anisotropic Eliashberg theory in PBEsol gives Ir4GaGe3 (Pm, no. 6) an anisotropic Eliashberg T_c of 1.7 K.

HSE06 predicts that Tl6ZnS4 (P6_3mc, no. 186) has a theoretical minimum vertical gap between the valence and conduction bands of 1.05 eV and a theoretical E_g^SOC of 0.93 eV.

r2SCAN+rVV10 predicts that KHg(CN)2I (Cmcm, no. 63) has an atomic volume of 23.9 Å^3/atom.

r²SCAN gives SbP (R3m, no. 160) an E_f of 0.10 eV per atom.

optB86b-vdW gives Bi2In2Te3Se2 (R-3m, no. 166) an atomic volume of 32.6 Å^3/atom.

time-dependent r2SCAN gives RhIr6Pt (Fm-3m, no. 225) a main EELS peak energy (TDDFT) of 34.1 eV.

PET-MAD, harmonic (on a structure that the potential relaxed and DFT didn't) predicts that ZrRuH (P4/mmm) (element: H) has a minimum optical mode frequency at Γ from a machine-learning force field (MLFF, imaginary modes negative) of 163 cm^-1, a ML-potential frequency of the top Gamma-point phonon excluding the LO shift of 1369 cm^-1, a minimum phonon frequency over cell-doubling q-points with a machine-learned interatomic potential (negative values denote imaginary frequencies) of 83 cm^-1, a largest imaginary phonon frequency from a machine-learning potential (given as negative, 0 if none) of 0 cm^-1, a MLIP maximum phonon frequency of 1505 cm^-1 and an average vibrational frequency calculated with a machine-learned force field of 449 cm^-1.

a calculation of effective masses (r2SCAN on HSE06's structure, without spin-orbit coupling) predicts that ordered LiMg0.5Zn0.5Sb (Pmc2_1, no. 26) has a hole effective mass in the lightest direction of 0.10 m0, a largest principal effective mass of holes of 1.12 m0, a splitting between the top two valence bands at the VBM of 0.31 eV, a smallest vertical gap to the next band up among states near the conduction band edge of 0.17 eV, a closest approach in energy of the top valence band to the next lower band around the VBM of 0.23 eV and a direction-averaged effective mass of electrons or holes, whichever is heavier (r2SCAN) of 0.25 m0.